Simulation summary

Nb at the Σ13 (31-40)[0001] symmetric tilt grain boundary in hcp Ru, substituting for Ru 2.5 Å from the boundary plane, one solute atom per 0.83 nm² / DFT (r2SCAN) (remark: this method missed its lab check) / segregation energy from a substitutional site in bulk Ru (negative if bound) -0.56 eV